monoclinic Ni5Pt2 [C2/m, No. 12], (100) surface plane, 7.9-Å-thick slab by DFT-PBEsol → surface energy 2.71 J/m^2
monoclinic Pb2UTeO8 [P21/c, No. 14], (001) surface plane, 4.0-Å-thick slab by LDA+U → surface energy 0.83 J/m^2
orthorhombic Pd3V2 [Cmcm, No. 63], (110) surface plane, 8.9-Å-thick slab by r2SCAN+rVV10 (remark: doubtful: it includes the strain energy of another functional's geometry) → surface energy 2.56 J/m^2
rhombohedral ZnAgPdBa [R3m, No. 160], (11-20) surface plane, 4.5-Å-thick slab by hybrid DFT (HSE06) (remark: doubtful: it includes the strain energy of another functional's geometry) → surface energy 0.64 J/m^2
CdTe [Pbca], (001) surface, 8.0 Å film by r2SCAN+rVV10 → surface energy 0.38 J/m^2
orthorhombic Pt5Rh [Cmmm, No. 65], (100) surface plane, 5.8-Å-thick slab by DFT-PBEsol → surface energy 2.33 J/m^2
Ta5Mo4Co [P4/mmm], (110) surface, 6.8 Å film by hybrid DFT (HSE06) (remark: doubtful: it includes the strain energy of another functional's geometry) → surface energy 2.68 J/m^2
Pd2ZnIn [Fm-3m], (110) surface, 6.7 Å film by MACE-MPA-0 (machine-learned potential) → surface energy 0.85 J/m^2
hexagonal AuTa4C2As [P-6m2, No. 187], (11-20) surface plane, 4.8-Å-thick slab by DFT-PBEsol → surface energy 2.60 J/m^2
tetragonal GaZnAg [I4mm, No. 107], (100) surface plane, 12.1-Å-thick slab by hybrid DFT (HSE06) (remark: doubtful: it includes the strain energy of another functional's geometry) → surface energy 0.74 J/m^2
Ni5Si [P-62m], (10-10) surface, 7.3 Å film by hybrid DFT (HSE06) (remark: doubtful: it includes the strain energy of another functional's geometry) → surface energy 2.32 J/m^2
rhombohedral V2O3, (10-11) surface plane, 7.9-Å-thick slab by PET-OMat-S (machine-learned potential) → surface energy 1.72 J/m^2
monoclinic Al3InP4 [Cm, No. 8], (010) surface plane, 7.9-Å-thick slab by mBEEF (remark: doubtful: it includes the strain energy of another functional's geometry) → surface energy 0.77 J/m^2
ScPtSn [P63mc], (11-20) surface, 9.0 Å film by r2SCAN+SOC → surface energy 1.45 J/m^2
W2CoNi [C2/m], (010) surface, 4.2 Å film by MACE-MPA-0 (machine-learned potential) → surface energy 2.53 J/m^2
hexagonal Ag3Te [P63/mmc, No. 194], (0001) surface plane, 4.7-Å-thick slab by DFT (LDA) (remark: doubtful: it includes the strain energy of another functional's geometry) → surface energy 0.93 J/m^2